At the scalar-relativistic r2SCAN level, a free pair of neutral nickel and gallium atoms (lowest electronic state found, relative to the separate atoms) (remark: not checked against measurements) shows a pair potential V(r) at r = 0.25 Å of 9032.6 eV, a pair potential V(r) at r = 0.3 Å of 5880.2 eV, a pair potential V(r) at r = 0.35 Å of 4009.2 eV, a pair potential V(r) at r = 0.4 Å of 2692.2 eV, a pair potential V(r) at r = 0.45 Å of 1858.5 eV and a pair potential V(r) at r = 0.5 Å of 1324.3 eV. At the scalar-relativistic CCSD(T) level, an isolated pair of neutral Fe and Re atoms (lowest electronic state found, relative to the separate atoms) (remark: not checked against measurements; lacks spin-orbit coupling, which matters here; less sure, as one determinant describes the pair poorly) shows a pair potential V(r) at r = 1.6 Å of 4.361 eV and a pair potential V(r) at r = 1.8 Å of 1.717 eV. At the scalar-relativistic MP2 level, an isolated pair of neutral Be and Pb atoms (lowest electronic state found, relative to the separate atoms) (remark: not checked against measurements; lacks spin-orbit coupling, which matters here) shows a pair potential V(r) at r = 1.4 Å of 11.05 eV, a pair potential V(r) at r = 1.5 Å of 7.406 eV, a pair potential V(r) at r = 1.6 Å of 4.415 eV, a pair potential V(r) at r = 1.8 Å of 1.181 eV and a pair potential V(r) at r = 2 Å of -0.329 eV. At the scalar-relativistic LDA level, a free pair of neutral copper and cadmium atoms (lowest electronic state found, relative to the separate atoms) (remark: not checked against measurements) shows a pair potential V(r) at r = 0.7 Å of 627.2 eV, a pair potential V(r) at r = 0.8 Å of 380.8 eV, a pair potential V(r) at r = 0.9 Å of 239.3 eV, a pair potential V(r) at r = 1 Å of 152.5 eV, a pair potential V(r) at r = 1.1 Å of 97.20 eV and a pair potential V(r) at r = 1.2 Å of 61.61 eV. According to scalar-relativistic Hartree-Fock, a free pair of neutral boron and potassium atoms (lowest electronic state found, relative to the separate atoms) (remark: not checked against measurements) has a pair potential V(r) at r = 1.3 Å of 10.48 eV, a pair potential V(r) at r = 1.4 Å of 7.858 eV, a pair potential V(r) at r = 1.5 Å of 5.991 eV, a pair potential V(r) at r = 1.6 Å of 4.557 eV, a pair potential V(r) at r = 1.8 Å of 2.469 eV and a pair potential V(r) at r = 2 Å of 1.133 eV. According to scalar-relativistic Hartree-Fock, an isolated pair of neutral Ge and Zr atoms (lowest electronic state found, relative to the separate atoms) (remark: not checked against measurements) has a pair potential V(r) at r = 2.2 Å of 0.158 eV. According to scalar-relativistic r2SCAN, an isolated pair of neutral Cu and Sr atoms (lowest electronic state found, relative to the separate atoms) (remark: not checked against measurements) has a pair potential V(r) at r = 1.2 Å of 45.58 eV, a pair potential V(r) at r = 1.3 Å of 29.04 eV, a pair potential V(r) at r = 1.4 Å of 18.49 eV, a pair potential V(r) at r = 1.5 Å of 11.76 eV, a pair potential V(r) at r = 1.6 Å of 7.461 eV and a pair potential V(r) at r = 1.8 Å of 2.618 eV. According to scalar-relativistic Hartree-Fock, a free pair of neutral rhenium and gold atoms (lowest electronic state found, relative to the separate atoms) (remark: not checked against measurements; lacks spin-orbit coupling, which matters here) has a pair potential V(r) at r = 1.8 Å of 10.76 eV, a pair potential V(r) at r = 2 Å of 3.928 eV, a pair potential V(r) at r = 2.2 Å of 0.865 eV and a pair potential V(r) at r = 2.4 Å of -0.437 eV. At the scalar-relativistic CCSD(T) level, a free pair of neutral phosphorus and bromine atoms (lowest electronic state found, relative to the separate atoms) (remark: not checked against measurements) shows a pair potential V(r) at r = 0.45 Å of 1432.1 eV, a pair potential V(r) at r = 0.5 Å of 1074.8 eV, a pair potential V(r) at r = 0.6 Å of 601.0 eV, a pair potential V(r) at r = 0.7 Å of 355.6 eV, a pair potential V(r) at r = 0.8 Å of 225.2 eV and a pair potential V(r) at r = 0.9 Å of 149.3 eV. At the scalar-relativistic PBE0 level, an isolated pair of neutral Pd and Hf atoms (lowest electronic state found, relative to the separate atoms) (remark: not checked against measurements; lacks spin-orbit coupling, which matters here) shows a pair potential V(r) at r = 1.8 Å of 1.091 eV, a pair potential V(r) at r = 2 Å of -1.888 eV and a pair potential V(r) at r = 2.2 Å of -2.751 eV. According to scalar-relativistic Hartree-Fock, a free pair of neutral helium and fluorine atoms (lowest electronic state found, relative to the separate atoms) (remark: not checked against measurements) has a pair potential V(r) at r = 2 Å of 0.104 eV and a pair potential V(r) at r = 2.2 Å of 0.043 eV. According to scalar-relativistic MP2, an isolated pair of neutral Mg and Se atoms (lowest electronic state found, relative to the separate atoms) (remark: not checked against measurements) has a pair potential V(r) at r = 0.5 Å of 831.1 eV, a pair potential V(r) at r = 0.6 Å of 485.5 eV, a pair potential V(r) at r = 0.7 Å of 282.3 eV, a pair potential V(r) at r = 0.8 Å of 167.9 eV, a pair potential V(r) at r = 0.9 Å of 104.2 eV and a pair potential V(r) at r = 1 Å of 67.53 eV.